Simulation summary

Ni(iPr-dad)2 adsorbed on Al-terminated NiAl(100) (iPr-dad: 1,4-diisopropyl-1,4-diazabutadiene) was studied in optB88-vdW//rev-vdW-DF2 (remark: the same calculation in rev-vdW-DF2 missed its lab check on binding energies), where its harmonic free energy of adsorption at 10 Pa (200 °C) equals -1.34 eV, its harmonic free energy of adsorption at 10 Pa (300 °C) equals -1.00 eV and its harmonic free energy of adsorption at 10 Pa (400 °C) equals -0.66 eV. Within ωB97M-V/SMD//B3LYP-D4, the aqueous HfF3-OHf(OH)3 + H2O2 reaction (Hf–O cleaved, etchant O–O bond preserved, HfO2 cluster model) (3 additional explicit waters, etchant concentration 1 mol/L, via initial coordination of the entering group to the metal) (remark: this method missed its lab check; the metal has fewer neighbors than in many solids, so may react far more easily than its film; the metal may hold too few waters; ωB97M-V's barriers on metals are below measured ones; forms with a further bridge, which can be much lower, were left out) is found to have a Gibbs energy barrier at 25 °C (largest rise from the reactants or any minimum reached first) of 65.4 kJ/mol and a log10 of the Eyring rate per bond in s⁻¹ (25 °C, 1 mol/L of etchant) of 1.3. β-Si3N4(0001) with 6.0 OH and 6.0 NH per nm², after adsorbing 5.3 HCl per nm² (1.50 nm² supercell) was studied in r2SCAN+rVV10 (remark: a rebuilt layer, which a real surface needn't reach; the starting surface has a lower form), where its mean Bader charge before the modification (surface N bonded to 1 H of the added atoms) equals -2.27 e, its mean Bader charge after the modification (surface N bonded to 1 H of the added atoms) equals -1.97 e, its mean length of the intact back bonds to Si before the modification (surface N bonded to 1 H of the added atoms) equals 1.717 Å and its mean length of the intact back bonds to Si after the modification (surface N bonded to 1 H of the added atoms) equals 1.786 Å. Within LAK ΔSCF on r2SCAN geometries, an O atom (neighbours Ga at 1.93 Å (which has 4 O), In at 2.18 Å (6 O), In at 2.26 Å (4 O), In at 2.27 Å (6 O); 2.56 Å from the defect) at an O vacancy (charge 0; the missing O was bonded to 2 In and 1 Ga; nearest metals In at 1.5 Å, In at 1.8 Å, Ga at 2.2 Å, In at 3.6 Å and Ga at 3.7 Å) in In-Ga-Zn oxide (amorphous, 3:2:1 metal atomic ratio) (remark: not checked against measurements; a learned potential made the glass; the structure isn't a minimum in HSE06) is found to have a core-level O 1s binding-energy shift (relative to its element's mean in the defect-free film) of -0.27 eV.